| formula | symmetry | system | theory | result |
|---|---|---|---|---|
| hexagonal NbSTe | P-6m2 | with the lattice vectors of TiSTe | DFT (LDA) | density of states N(E) averaged over approximately E_F ± 0.2 eV 1.125 states/eV per atom |
| hexagonal yttrium antimonide | P63/mmc | - | DFT-r2SCAN | density of states N(E) averaged over approximately E_F ± 0.2 eV 0.137 states/eV per atom; G_H 39.76 GPa; polycrystalline Young's modulus (Hill) 98.48 GPa; energy relative to the rock-salt phase 75.52 meV atom⁻¹; Poisson's ratio (Voigt–Reuss–Hill average) 0.238; v_L (polycrystal) 4.516 km s⁻¹ |
| trigonal tungsten disulfide | P-3m1 | under 3 GPa | rev-vdW-DF2 | density of states N(E) averaged over approximately E_F ± 0.2 eV 0.376 states/eV per atom; mean magnitude of the group velocity on the Fermi surface 4.543 10⁵ m/s; H − H(R3m) 288.1 meV atom⁻¹ |
| orthorhombic NbAl | Cmme | with the lattice vectors of WAl | DFT-r2SCAN | density of states N(E) averaged over approximately E_F ± 0.2 eV 0.375 states/eV per atom; mean magnitude of the group velocity on the Fermi surface 6.131 10⁵ m/s |
| AuMg | P63/mmc | - | DFT-r2SCAN | density of states N(E) averaged over approximately E_F ± 0.2 eV 0.284 states/eV per atom; mean magnitude of the group velocity on the Fermi surface 10.39 10⁵ m/s |
| hexagonal NiPtAu2 | P-6m2 | with the lattice vectors of PdPtAu2 | LDA (VWN) | density of states N(E) averaged over approximately E_F ± 0.2 eV 0.996 states/eV per atom; mean magnitude of the group velocity on the Fermi surface 3.504 10⁵ m/s; spin polarization ratio near the Fermi energy -52.46 %; largest atomic spin magnetic moment 0.445 Bohr magnetons |
| ReSSe | R3m | - | DFT-PBE | density of states N(E) averaged over approximately E_F ± 0.2 eV 0.688 states/eV per atom; mean magnitude of the group velocity on the Fermi surface 3.529 10⁵ m/s |
| cubic cobalt aluminide | P213 | with the lattice vectors of CoSi | DFT (LDA) | density of states N(E) averaged over approximately E_F ± 0.2 eV 0.667 states/eV per atom |